DFT results

SrAu₂Sn₂ in #129, r²SCAN geometry by LAK -> product ρλ of resistivity and mean free path (constant mean free path, along a) 13.4 ×10⁻¹⁶ Ω m², product ρλ of resistivity and mean free path (constant mean free path, along c) 23.7 ×10⁻¹⁶ Ω m², product ρλ of resistivity and mean free path (constant mean free path, from the conductivity's mean over directions) 15.7 ×10⁻¹⁶ Ω m²